{"compound": "Cu3Sn", "space_group": "P63/mmc", "method": "DFT-PBEsol", "DOS within ~0.4 eV of EF [states/eV per atom]": 0.259}
{"compound": "PtBi₂", "space_group": "I4/mmm", "method": "DFT-PBEsol", "heat of formation [eV/atom]": -0.13}
{"compound": "Pd₇Se₂", "space_group": "P2₁/c", "method": "DFT-r2SCAN", "DOS within ~0.4 eV of EF [states/eV per atom]": 0.520}
{"compound": "K₆Cl₅Br", "space_group": "P2/m", "system": "Rb-on-K substitution (site 4 of 4), 1 out of 12", "method": "PET-OMAD-S (machine-learned potential)", "ΔE_sub [eV]": 0.04}
{"compound": "Al₄Te₂SeS", "system": "2D sheet", "method": "PBE+rVV10L", "remark": "doubtful", "ionization energy [eV]": 4.98}
{"compound": "ScNbSe₂Te₂", "system": "Sn-on-Sc substitution in a sheet, Sn doping level: 25%", "method": "DFT-PBE", "DOS within ~0.4 eV of EF [states/eV per atom]": 0.391}
{"compound": "2H-VS₂", "system": "2D sheet, 2 monolayers", "method": "PBE+D3(BJ)", "electron work function [eV]": 5.97}
{"compound": "MoTe₄Br", "space_group": "P1̄", "method": "GLLB-SC", "theoretical Eg [eV]": 1.17}
{"compound": "Ga₃Se₂S", "system": "2D sheet", "method": "DFT-r2SCAN", "ionization energy [eV]": 6.22}
{"compound": "Nb₃W₅", "space_group": "Im3̄m", "method": "DFT-PBE", "DOS within ~0.4 eV of EF [states/eV per atom]": 0.492, "highest zone-center phonon frequency of the computed cell [cm^-1]": 257.8}
{"compound": "In₄NP₃", "space_group": "R3m", "system": "(112̄0) facet, 8.1 Å slab", "method": "DFT-r2SCAN", "ionization energy [eV]": 5.50}
{"compound": "Ge₅Si₇", "space_group": "R3", "system": "Sb-on-Ge substitution (site 5 of 5), 1 out of 10", "method": "AM05", "ΔE_sub [eV]": 0.92}
{"compound": "NaInS₂", "space_group": "R3̄m", "system": "As-on-S substitution, 1 out of 14", "method": "DFT-PBEsol", "net μ_spin per cell [μB]": 0.999, "maximum local spin moment [μB]": 0.212}
{"compound": "Mo4S2AsTe5", "space_group": "P3m1", "system": "far pair", "method": "DFT (LDA)", "net μ_spin per cell [μB]": 0.000, "maximum local spin moment [μB]": 0.000}
{"compound": "ThFe₂CSi", "space_group": "Cmcm", "system": "(100) facet, 7.7 Å slab", "method": "DFT-PBEsol", "E_surf [J/m²]": 2.53}
{"compound": "YNiRh₄", "space_group": "Cmmm", "method": "rSCAN", "DOS within ~0.4 eV of EF [states/eV per atom]": 1.182}